DFT results

We ran ωB97X-D3(BJ) on the abstraction reaction RhH(PF<sub>3</sub>)<sub>4</sub> + O → Rh(PF<sub>3</sub>)<sub>4</sub> + OH in the gas phase and found that its first product's Hirshfeld charge on rhodium is -0.02 e, its length of the newly formed O–H bond in the second product is 0.98 Å, its Mayer's bond order for the new oxygen-hydrogen bond in the second-listed product is 0.99 and its Hirshfeld partial charge q(O) in the second product is -0.17 e.